First-principles data

formula & case & method & remark & result \\
\hline
a-InGaZnO (In:Ga:Zn = 2:1:3) & Zn atom (bonded to 4 O; to 5 O without the defect; 3.74 Å from the defect) at interstitial H (charge -1; as H on metal; nearest metals Zn at 1.6 Å, Zn at 1.7 Å, Ga at 2.5 Å, Zn at 2.5 Å and Ga at 3.0 Å) & LAK on r2SCAN geometries & such values missed their lab check; a learned potential made the glass; usually not the lowest form at this charge & C_Q(⁶⁷Zn) 18.3 MHz \\
amorphous indium zinc oxide with an atomic In:Zn ratio of 1:3 & Zn atom (bonded to 4 O; 2.92 Å from the defect) at an O vacancy with one H 3.2 Å away (charge -1; as H on metal; the missing O was bonded to 4 Zn; the metals nearest to the vacant site are Zn at 1.5 Å, Zn at 1.6 Å, Zn at 2.0 Å, Zn at 2.7 Å and Zn at 3.2 Å) & HSE06 on r2SCAN geometries & such values missed their lab check; a learned potential made the glass; it may ionize in a larger cell; metals trap two of the electrons, and in HSE06 such forms are almost never as stable as charge +1 & C_Q(⁶⁷Zn) 17.8 MHz \\
amorphous gallium zinc oxide with an atomic Ga:Zn ratio of 1:2 & Zn atom (bonded to 4 O at 1.91 to 2.10 Å), quenched, defect-free, sample ID 4 & r2SCAN with semicore states & such values missed their lab check; a learned potential made the glass & C_Q(⁶⁷Zn) 35.3 MHz \\
amorphous In-Zn oxide (In:Zn = 2:1) & Zn atom (bonded to 4 O at 1.90 to 2.02 Å) (the higher in coupling of 2 such), defect-free, quenched sample 8 & LAK on r2SCAN geometries & such values missed their lab check; a learned potential made the glass & C_Q(⁶⁷Zn) 21.3 MHz \\
amorphous indium zinc oxide with an atomic In:Zn ratio of 1:2 & Zn atom (bonded to 3 O and 1 H; to 4 O without the defect; 1.71 Å from the defect) at an O vacancy holding one H (charge +1; as H on metal; the missing O was bonded to 1 In and 3 Zn; nearest metals Zn at 1.7 Å, Zn at 2.0 Å, Zn at 2.3 Å, In at 2.8 Å and In at 3.1 Å) & HSE06 on r2SCAN geometries & such values missed their lab check; a learned potential made the glass; includes a lasting rearrangement of the glass & C_Q(⁶⁷Zn) 14.2 MHz \\
amorphous gallium zinc oxide with an atomic Ga:Zn ratio of 1:5 & Zn atom (bonded to 4 O and 1 H; to 4 O without the defect; 1.68 Å from the defect) at interstitial H (charge -1; as H on metal; nearest metals Zn at 1.7 Å, Zn at 1.7 Å, Ga at 2.9 Å, Zn at 3.2 Å and Zn at 3.2 Å) & LAK on r2SCAN geometries & such values missed their lab check; a learned potential made the glass; usually not the lowest form at this charge & C_Q(⁶⁷Zn) -15.0 MHz \\
amorphous gallium zinc oxide with an atomic Ga:Zn ratio of 2:1 & Zn atom (bonded to 4 O; 3.57 Å from the defect) at an O vacancy holding one H (charge -1; as H on metal; the missing O was bonded to 3 Ga; nearest metals Ga at 1.5 Å, Ga at 1.7 Å, Ga at 2.1 Å, Zn at 3.6 Å and Ga at 3.6 Å) & HSE06 on r2SCAN geometries & such values missed their lab check; a learned potential made the glass; metals trap two of the electrons & C_Q(⁶⁷Zn) 17.5 MHz \\
InGaZnO4 in the amorphous state & Zn atom (bonded to 4 O; 3.57 Å from the defect) at an O vacancy with one H 2.6 Å away (charge -1; as H on metal; the missing O was bonded to 1 In, 1 Ga and 1 Zn; the metals nearest to the vacant site are In at 1.5 Å, Ga at 1.6 Å, Ga at 2.6 Å, Ga at 3.5 Å and Ga at 3.6 Å) & LAK on r2SCAN geometries & such values missed their lab check; a learned potential made the glass; the structure isn't a minimum in HSE06; metals trap two of the electrons, and in HSE06 such forms are almost never as stable as charge +1 & C_Q(⁶⁷Zn) 22.5 MHz \\
amorphous indium zinc oxide with an atomic In:Zn ratio of 1:5 & Zn atom (bonded to 4 O at 1.94 to 2.05 Å), quenched, defect-free, sample ID 4 & r2SCAN with semicore states & such values missed their lab check; a learned potential made the glass & C_Q(⁶⁷Zn) 15.7 MHz \\
amorphous In-Ga-Zn oxide (In:Ga:Zn = 1:2:1) & Zn atom (bonded to 3 O; to 4 O without the defect; 1.81 Å from the defect) at an O vacancy (charge 0; the missing O was bonded to 2 Ga and 2 Zn; nearest metals Ga at 1.3 Å, Zn at 1.8 Å, Zn at 2.0 Å, Ga at 2.4 Å and Ga at 3.2 Å) & r2SCAN meta-GGA & such values missed their lab check; a learned potential made the glass; includes a lasting rearrangement of the glass & C_Q(⁶⁷Zn) 29.2 MHz; EFG tensor asymmetry 0.24 \\
a-InGaZnO (In:Ga:Zn = 2:1:2) & Zn atom (bonded to 5 O; 3.86 Å from the defect) at an O vacancy holding one H (charge -1; as H on metal; the missing O was bonded to 1 In, 1 Ga and 1 Zn; nearest metals Ga at 1.8 Å, Zn at 1.9 Å, Zn at 2.5 Å, In at 2.7 Å and Ga at 3.6 Å) & HSE06 on r2SCAN geometries & such values missed their lab check; a learned potential made the glass; it may ionize in a larger cell; metals trap two of the electrons, and in HSE06 such forms are almost never as stable as charge +1; the sign means little, as η is near 1 & C_Q(⁶⁷Zn) -9.0 MHz \\
amorphous indium zinc oxide with an atomic In:Zn ratio of 1:1 & Zn atom (bonded to 3 O; to 4 O without the defect; 1.94 Å from the defect) at an O vacancy with one H 2.0 Å away (charge -1; as H on metal; the missing O was bonded to 1 In and 3 Zn; the metals nearest to the vacant site are In at 1.6 Å, Zn at 1.9 Å, Zn at 2.1 Å, Zn at 2.6 Å and Zn at 3.3 Å) & LAK on r2SCAN geometries & such values missed their lab check; a learned potential made the glass; it may ionize in a larger cell; metals trap two of the electrons, and in HSE06 such forms are almost never as stable as charge +1 & C_Q(⁶⁷Zn) -30.4 MHz \\
amorphous gallium zinc oxide with an atomic Ga:Zn ratio of 1:1 & Zn atom (bonded to 4 O; 3.66 Å from the defect) at an O vacancy holding two H (charge +2; as one H on metal and a hydroxyl; the missing O was bonded to 2 Ga and 1 Zn; nearest metals Ga at 1.5 Å, Zn at 2.4 Å, Ga at 2.5 Å, Zn at 3.1 Å and Zn at 3.3 Å) & HSE06 on r2SCAN geometries & such values missed their lab check; a learned potential made the glass & C_Q(⁶⁷Zn) 31.1 MHz \\
a-InGaZnO (In:Ga:Zn = 1:3:6) & Zn atom (bonded to 4 O; 2.99 Å from the defect) at an O vacancy with one H 2.9 Å away (charge -1; as H on metal; the missing O was bonded to 1 Ga and 3 Zn; the metals nearest to the vacant site are Zn at 1.7 Å, Ga at 1.7 Å, Zn at 1.7 Å, Zn at 2.6 Å and Zn at 2.9 Å) & LAK on r2SCAN geometries & such values missed their lab check; a learned potential made the glass; metals trap two of the electrons, and in HSE06 such forms are almost never as stable as charge +1 & C_Q(⁶⁷Zn) -19.2 MHz \\
a-InGaZnO (In:Ga:Zn = 1:3:2) & Zn atom (bonded to 5 O at 1.95 to 2.32 Å), quenched, defect-free, sample ID 6 & LAK on r2SCAN geometries & such values missed their lab check; a learned potential made the glass & C_Q(⁶⁷Zn) -23.0 MHz \\
amorphous In-Ga-Zn oxide (In:Ga:Zn = 1:1:2) & Zn atom (bonded to 4 O; 3.62 Å from the defect) at an O vacancy (charge +2; the missing O was bonded to 1 Ga and 3 Zn; nearest metals Zn at 1.7 Å, Zn at 2.4 Å, Ga at 2.4 Å, Zn at 3.0 Å and Ga at 3.3 Å) & r2SCAN meta-GGA & such values missed their lab check; a learned potential made the glass; includes a lasting rearrangement of the glass & C_Q(⁶⁷Zn) 22.2 MHz; EFG tensor asymmetry 0.48 \\
amorphous In-Ga-Zn oxide (In:Ga:Zn = 3:1:1) & Zn atom (bonded to 4 O at 1.95 to 2.07 Å), defect-free, quenched sample 5 & LAK on r2SCAN geometries & such values missed their lab check; a learned potential made the glass; the sign means little, as η is near 1 & C_Q(⁶⁷Zn) -17.7 MHz \\
a-InGaZnO (In:Ga:Zn = 5:1:6) & Zn atom (bonded to 4 O; 2.00 Å from the defect) at an O vacancy (charge +2; the missing O was bonded to 4 Zn; nearest metals Zn at 2.0 Å, Zn at 2.1 Å, Zn at 2.1 Å, Zn at 2.3 Å and Ga at 3.3 Å) & HSE06 on r2SCAN geometries & such values missed their lab check; a learned potential made the glass & C_Q(⁶⁷Zn) 34.5 MHz \\
a-InGaZnO (In:Ga:Zn = 2:3:1) & Zn atom (bonded to 4 O at 1.96 to 2.09 Å), quenched, defect-free, sample ID 7 & LAK on r2SCAN geometries & such values missed their lab check; a learned potential made the glass & C_Q(⁶⁷Zn) 10.5 MHz \\
a-InGaZnO (In:Ga:Zn = 1:4:1) & Zn atom (bonded to 4 O; to 5 O without the defect; 2.89 Å from the defect) at interstitial H (charge -1; as a hydroxyl; nearest metals Ga at 2.5 Å, Ga at 2.5 Å, Ga at 2.7 Å, Ga at 2.9 Å and Zn at 2.9 Å) & HSE06 on r2SCAN geometries & such values missed their lab check; a learned potential made the glass; metals trap two of the electrons, and in HSE06 such forms are almost never as stable as charge +1; includes a lasting rearrangement of the glass & C_Q(⁶⁷Zn) -17.3 MHz \\